Simulation summary

Compound	Space group	Case	Method	Remark	Result
gallium mononitride	-	point defect Li_Ga, defect charge -1, electron spin 1/2, point symmetry close to C_3v	HSE06	-	net spin on all the Ga atoms -0.02 electrons; net spin on all the Li atoms 0.02 electrons; net spin on all the N atoms 1.00 electrons
InGaZnO4	P2/m	W on In's site next to a vacancy of Ga, Ga and Zn ordered in rows, charge +1, spin 1/2, on the In site with 6 O at a mean 2.19 Å, about C1 symmetry	r2SCAN on HSE06 geometries	not fully relaxed	net spin on all the Ga atoms -0.01 electrons; net spin on all the In atoms 0.00 electrons; net spin on all the O atoms 0.97 electrons; net spin on all the W atoms 0.00 electrons; net spin on all the Zn atoms 0.04 electrons
beta-gallium sesquioxide	C2/m	point defect N_i, defect charge 0, electron spin 1/2, point symmetry ~C1	PBEsol on HSE06 geometries	-	net spin on all the Ga atoms 0.04 electrons; net spin on all the N atoms 0.61 electrons; net spin on all the O atoms 0.35 electrons